[TM] L12 VCo3, +2.4% equibiaxial strain in (001), other strain components zero: density of states within about 0.2 eV of the Fermi energy = 0.775 states/eV per atom, average v_F = 2.723 10⁵ m/s, strain energy = 23.54 meV per atom, mean in-plane stress (negative in compression) = 13.73 GPa
[OFR2] Nb2VNi [Ama2], +1.6% uniaxial strain along [010]: density of states within about 0.2 eV of the Fermi energy = 1.349 states/eV per atom
[rev-vdW-DF2] TaMo [Fd-3m], on the lattice of WMo: density of states within about 0.2 eV of the Fermi energy = 0.646 states/eV per atom, G_H = 91.23 GPa, VRH Young's modulus = 247.3 GPa, elastic tensor component C11 = 444.2 GPa, elastic tensor component C12 = 205.5 GPa, elastic tensor component C44 = 76.16 GPa
[HSE06] Sn4AlC2Se [P-6m2]: density of states within about 0.2 eV of the Fermi energy = 0.255 states/eV per atom